Computed values

compound, space group, method, result
orthorhombic NiCoW, Imm2, DFT-r2SCAN, resistivity times mean free path along worst axis 29.6 ×10⁻¹⁶ Ω m²
monoclinic Pt2Mg2Ge, C2/c, DFT-r2SCAN, resistivity times mean free path along worst axis 24.8 ×10⁻¹⁶ Ω m²
tetragonal Pd2MgCa, P4/mmm, DFT-r2SCAN, resistivity times mean free path along worst axis 15.4 ×10⁻¹⁶ Ω m²
Ca2Pt3InGa4, P-4m2, DFT-r2SCAN, resistivity times mean free path along worst axis 30.6 ×10⁻¹⁶ Ω m²
monoclinic FeCoSe4, P2_1/c, DFT-r2SCAN, resistivity times mean free path along worst axis 108 ×10⁻¹⁶ Ω m²; spin polarisation of current 92 %
BaLaPtTe3, Cmcm, r2SCAN+rVV10, resistivity times mean free path along worst axis 79.5 ×10⁻¹⁶ Ω m²
orthorhombic La2SiAs, Cmcm, r2SCAN+rVV10, resistivity times mean free path along worst axis 62.3 ×10⁻¹⁶ Ω m²
Ni7Ir3Si4, C2/m, DFT-r2SCAN, resistivity times mean free path along worst axis 25.6 ×10⁻¹⁶ Ω m²